DFT results

HSE06 run on BaMn₂PAs (space group I4mm, no. 107), (1 0 0) slab, t_film = 7.6 Å (remark: doubtful) finished: workfunction = 3.37 eV
PBEsol run on Cs2TcBr4I2 (space group I4/mmm), (100) surface, 3.9 Å film finished: workfunction = 5.26 eV
HSE06 run on Ca2Bi3 (space group C2/m), (010) surface, 9.0 Å film finished: workfunction = 2.23 eV
r²SCAN run on Mg₂AuAg (space group Fm3̄m, no. 225), (1 1 0) slab, t_film = 13.8 Å finished: workfunction = 4.08 eV
vdW-DF-cx run on Sr₂RhGa₆, slab model of the (101̄0) surface, thickness t ≈ 10 Å (ordered-cell indices) finished: workfunction = 2.26 eV
r2SCAN+SOC run on Hf4VN4 (space group I4/m), (110) surface, 4.9 Å film finished: workfunction = 2.97 eV
r2SCAN+SOC run on CaCuPtGe₂ (space group I4̄m2, no. 119), (1 0 0) slab, t_film = 4.2 Å finished: workfunction = 3.84 eV
PBEsol run on U₂Pt₂In (space group P4₂/mnm, no. 136), (1 0 0) slab, t_film = 14.8 Å finished: workfunction = 3.44 eV
HSEsol run on Ba₂Pd₆CuP (space group R3̄m, no. 166), (112̄0) slab, t_film = 6.8 Å finished: workfunction = 3.27 eV
r²SCAN run on Ti₄Co (space group I4/m, no. 87), (1 0 0) slab, t_film = 14.0 Å finished: workfunction = 3.67 eV
vdW-DF run on MgPd₂Cu, slab model of the (110) surface, about 11 Å thick, with manganese in place of the outermost copper finished: workfunction = 4.06 eV
WC run on ordered LaP₀.₅As₀.₅ (space group P4/mmm, no. 123), (1 1 0) slab, t_film = 12.1 Å finished: workfunction = 3.54 eV
HSE06 run on LuSn₂, slab model of the (001) surface, about 8 Å thick, with yttrium in place of the outermost lutetium finished: workfunction = 3.83 eV
r²SCAN run on Rh5NiAl4 (space group P4/mmm), (110) surface, 4.2 Å film finished: workfunction = 4.82 eV
GAM run on BaCaAg₂Zn₂ (space group P3̄m1, no. 164), (112̄0) slab, t_film = 9.3 Å finished: workfunction = 2.98 eV
rev-vdW-DF2 run on Sc₃Ru₂IrAl₃ (space group P6̄2m, no. 189), (101̄0) slab, t_film = 5.9 Å finished: workfunction = 3.85 eV